Simulation summary

Ba4Pt8AsP3 in C222 by GGA-PBEsol → mean density of states in a window of roughly ±0.4 eV centred on EF 0.388 states/eV per atom, mixing energy relative to BaPt2P and BaPt2As in the I41/amd structure -4.417 meV per atom
(311)-oriented alpha-CaF2 surface, d_slab = 8.2 Å by HISS → calculated band gap Eg 8.2 eV [lab value: bulk CaF2 (Fm-3m): band gap 12.6 eV]
Al2SiGeO6 in P31m, #157 by HSE12 → effective mass of electrons 0.44 m₀
(001)-oriented MnScGe surface in P4/nmm, #129, d_slab = 20.2 Å by HSE → calculated band gap Eg 0.0 eV
Cu2PtFe in P4mm, #99 by GGA-PBEsol → B0 193 GPa
Au6RuHf2 in C2/m, #12 by DFT-LDA (remark: doubtful: it includes the strain energy of another functional's geometry) → heat of formation -0.4 eV atom⁻¹
Ag6GeSO8 in I4_1/amd, #141, lead-on-silver substitution (4-fold site), 1/12 substitution by SevenNet-0+D3(BJ) (machine-learned potential) → energy of substitution -1.8 eV
CdBr2 in R-3m, #166, two-dimensional structure, 2L by rVV10 → IP 7.3 eV
YBa2B2O6Cl in P2_1/m, #11, strontium-on-yttrium substitution, 1/4 substitution by r²SCAN → cell spin magnetic moment 0.999 Bohr magnetons, highest spin magnetic moment among all atomic sites 0.074 Bohr magnetons
(010)-oriented CrZr2N3 surface in Immm, #71, d_slab = 9.0 Å by HSE → net magnetization 0.5 μB/atom
Au4Mg4Ba5 in P-1, #2 by r²SCAN → mean density of states in a window of roughly ±0.4 eV centred on EF 0.711 states/eV per atom
Ga3Au4MgCa2 in P-4m2, #115, lithium-on-gold substitution (site 1 of 3), 1/16 substitution by GGA-PBEsol → mean density of states in a window of roughly ±0.4 eV centred on EF 0.469 states/eV per atom
(11-20)-oriented Al4Cu3 surface in R-3m, #166, d_slab = 7.0 Å by PET-OMat-S (machine-learned potential) → surface energy per unit area 1.1 J m-2
Cs2HOCl in P21/m by HISS → calculated smallest valence-to-conduction band gap at the same k-point 6.011 eV
Ga2Zn2CaBa in P-3m1, #164, neutral barium vacancy defect, 24-atom host supercell, chemical potentials taken from the elemental phases by GGA-PBEsol → ΔEf 2.9 eV
(100)-oriented BiSc5Se4 surface in Immm, #71, d_slab = 7.8 Å by HSEsol → calculated band gap Eg 0.0 eV